2H-MoSe2 (P63/mmc) with P on 1.56% of the Se sites (5.0×10²⁰ cm⁻³), bulk layered crystal, periodic array of neutral dopants, at the undoped r2SCAN+rVV10 lattice, no spin-orbit coupling by r2SCAN on r2SCAN+rVV10 geometries (remark: not checked against measurements) → exchange splitting of the conduction band minimum (minority minus majority spin) 0.002 eV